Al5Bi3O12 (Ia-3d, #230) / HSE06 / computed least direct gap 4.61 eV
NaAlTe2 (Fdd2) / r2SCAN+rVV10 / computed band gap 2.72 eV
Zr6La7BaN14 (R-3, #148) / r2SCAN / magnetic moment 0.00 μB per atom
SiAsH(01-13) surface (P3m1, #156) / r2SCAN (remark: may be polar) / surface energy 0.60 J/m²
Ca2P2O7·H2O (P21/c, #14) / r2SCAN / binding energy of a hydrogen-like donor 238.07 meV / orbital radius of a hydrogen-like donor 4.9 Å / static permittivity that screens a point charge 6.6
Ba2ZnTeO6 (Fm-3m) / r2SCAN / shear modulus 60 GPa / Young's modulus 156 GPa
Cu2HfSi2 (P4/nmm, #129) / r2SCAN / density 8.38 g/cm³ / energy above competing phases 46 meV/atom / cohesive energy 5.07 eV/atom / states at Fermi level 0.32 per eV per atom
Bi4Re16Ta14Ti4Li(0 0 1) surface (P4/mmm, #123) / r2SCAN / work function 2.56 eV
ordered Y5GaTe0.5S3.5(3 0 1) surface (Pm, #6) / r2SCAN (remark: on the second side of (301), N next to Y, H to Ga and Y) / barrier to splitting adsorbed NH3 in r2SCAN 0.83 eV / transition-state energy for splitting NH3 in r2SCAN -0.18 eV / energy of NH3's fragments side by side in r2SCAN -1.14 eV
Hf15SrO31 (P1, #1) / r2SCAN (remark: with most of the surface rearranged) / flatness of the equilibrium shape 1.07 / share of the equilibrium shape on its main form of face 27 % / sphericity of the equilibrium shape 0.87
NaCaP (P-62m) / GW (G0W0 from r2SCAN) / computed band gap 2.59 eV
NbTeSeI2 (P1) / r2SCAN+D4 / magnetic moment 0.00 μB per atom
NiFe3(1 0 0) surface (Cmmm, #65) / r2SCAN / surface energy 2.44 J/m²
WO3 (P6, #168) / r2SCAN / shear modulus 48 GPa / Young's modulus 129 GPa
Cr3V3Nb4Si2 (P-6m2, #187) / r2SCAN / bulk modulus 217 GPa
InCa3TlTe4 (P-3m1, #164) / r2SCAN / mean surface energy of the equilibrium shape 0.16 J/m² / share of the equilibrium shape on its main form of face 62 % / flatness of the equilibrium shape 3.92 / elongation of the equilibrium shape 1 / formation energy of a 5 nm particle -1.310 eV per atom